crystal & system & theory & remark & result \\
\hline
TiN (100), bare & MoCl5 adsorbed on a full inhibitor layer of 1-hexyne (bound by BuCCH → C6H9* + ½ H2; 5.6 per nm²), supercell area of 1.78 nm² & r²SCAN+rVV10 & it binds more strongly between the inhibitors; the adsorbed precursor is ionized, so this holds only at about one per cell & minimum Cl(molecule)–H(inhibitor) distance 2.77 Å; Mo height of the precursor above the pristine layer's top heavy atom 2.5 Å; adsorbate net charge from Bader analysis -0.57 e \\
bare Ru(0001) & trichloro(cyclopentadienyl)hafnium adsorbed on a full inhibitor layer of butanethiol (bound by BuSH → C4H9S* + ½ H2; 5.7 per nm²), less one molecule per cell,, 1.57 nm² cell & r²SCAN+rVV10 & - & minimum Cl(molecule)–H(inhibitor) distance 2.88 Å; Hf height of the precursor above the pristine layer's top heavy atom 1.3 Å; adsorbate net charge from Bader analysis 0.00 e \\
W(110) (clean surface) & Si2Cl6 adsorbed on a full inhibitor layer of (dimethylamino)trimethylsilane (bound by SiMe3(NMe2) → SiC5H14N* + ½ H2; 2.0 per nm²), supercell area of 1.48 nm² & r²SCAN+rVV10 & it binds more strongly between the inhibitors & minimum Cl(molecule)–H(inhibitor) distance 2.86 Å; Si height of the precursor above the pristine layer's top heavy atom 2.2 Å; adsorbate net charge from Bader analysis -0.01 e \\
amorphous TiO₂ with 4.1 OH/nm² & MoO2Cl2 adsorbed on a full inhibitor layer of aniline (bound by aniline + OH* → C6H6N* + H2O; 2.7 per nm²), less one molecule per cell,, supercell area of 1.46 nm² & r²SCAN+rVV10 & one patch of a glass that a learned potential made & minimum Cl(molecule)–H(inhibitor) distance 2.59 Å; minimum Mo(molecule)–N(inhibitor) distance 2.20 Å; shortest adsorbate–surface O–Ti distance (O of the adsorbate, Ti of the surface) 2.00 Å; Mo height of the precursor above the pristine layer's top heavy atom -1.7 Å; adsorbate net charge from Bader analysis -0.17 e \\
Cu(111) (clean surface) & dichlorobis(cyclopentadienyl)hafnium adsorbed on a full inhibitor layer of aniline (bound by aniline → C6H6N* + ½ H2; 5.4 per nm²), supercell area of 1.48 nm² & r²SCAN+rVV10 & - & minimum Cl(molecule)–H(inhibitor) distance 2.90 Å; Hf height of the precursor above the pristine layer's top heavy atom 4.2 Å; adsorbate net charge from Bader analysis 0.00 e \\
amorphous HfO₂ with 6.7 OH/nm² & MoCl5 adsorbed on a full inhibitor layer of aniline (bound by aniline + OH* → C6H6N* + H2O; 4.2 per nm²), supercell area of 1.19 nm² & r²SCAN+rVV10 & one patch of a glass that a learned potential made; the adsorbed precursor is ionized, so this holds only at about one per cell & minimum Cl(molecule)–H(inhibitor) distance 2.75 Å; Mo height of the precursor above the pristine layer's top heavy atom 1.0 Å; adsorbate net charge from Bader analysis -0.54 e \\
Mo(110) (clean surface) & MoCl5 adsorbed on a full inhibitor layer of aniline (bound by aniline → C6H6N* + ½ H2; 2.6 per nm²), supercell area of 1.54 nm² & r²SCAN+rVV10 & the adsorbed precursor is ionized, so this holds only at about one per cell & minimum Cl(molecule)–H(inhibitor) distance 2.27 Å; Mo height of the precursor above the pristine layer's top heavy atom 3.3 Å; adsorbate net charge from Bader analysis -0.88 e \\
Co(0001) (clean surface) & MoCl5 adsorbed on a full inhibitor layer of acetic acid (bound by AcOH → C2H3O2* + ½ H2; 6.8 per nm²), less one molecule per cell,, supercell area of 1.47 nm² & r²SCAN+rVV10 & it binds more strongly between the inhibitors; the adsorbed precursor is ionized, so this holds only at about one per cell & minimum Cl(molecule)–H(inhibitor) distance 2.49 Å; Mo height of the precursor above the pristine layer's top heavy atom 2.2 Å; adsorbate net charge from Bader analysis -0.82 e \\
amorphous SiO₂ with 4.1 OH/nm² & trichloro(cyclopentadienyl)hafnium adsorbed on a full inhibitor layer of (dimethylamino)trimethylsilane (bound by SiMe3(NMe2) + H* → SiC3H9* + C2H7N; 2.8 per nm²), supercell area of 1.45 nm² & r²SCAN+rVV10 & one patch of a glass that a learned potential made; the slab has a lower form & minimum Cl(molecule)–H(inhibitor) distance 2.91 Å; Hf height of the precursor above the pristine layer's top heavy atom 1.9 Å; adsorbate net charge from Bader analysis 0.00 e \\
Cu₂O(100) with bridging OH at an areal density of 5.6/nm², standing in for copper's native oxide & MoCl5 adsorbed on a full inhibitor layer of (dimethylamino)trimethylsilane (bound by SiMe3(NMe2) + H* → SiC3H9* + C2H7N; 2.8 per nm²), supercell area of 1.43 nm² & r²SCAN+rVV10 & its electronic state is in doubt; the adsorbed precursor is ionized, so this holds only at about one per cell & minimum Cl(molecule)–H(inhibitor) distance 2.79 Å; Mo height of the precursor above the pristine layer's top heavy atom 3.2 Å; adsorbate net charge from Bader analysis -0.56 e \\
amorphous WO₃ slab with a surface OH density of 4.1 per nm², modeling the native oxide on tungsten & MoCl5 adsorbed on a full inhibitor layer of bis(dimethylamino)dimethylsilane (bound by SiMe2(NMe2)2 + 2 H* → SiC4H13N* + C2H7N; 2.0 per nm²), supercell area of 1.46 nm² & r²SCAN+rVV10 & one patch of a glass that a learned potential made & minimum Cl(molecule)–H(inhibitor) distance 2.67 Å; Mo height of the precursor above the pristine layer's top heavy atom 1.8 Å; adsorbate net charge from Bader analysis -0.07 e \\
amorphous Al₂O₃ with 7.2 OH/nm² & MoCl5 adsorbed on a full inhibitor layer of butanoic acid (bound by nPrCOOH + OH* → C4H7O2* + H2O; 4.5 per nm²), supercell area of 1.11 nm² & r²SCAN+rVV10 & one patch of a glass that a learned potential made; the slab has a lower form & minimum Cl(molecule)–H(inhibitor) distance 2.89 Å; Mo height of the precursor above the pristine layer's top heavy atom 1.2 Å; adsorbate net charge from Bader analysis -0.10 e \\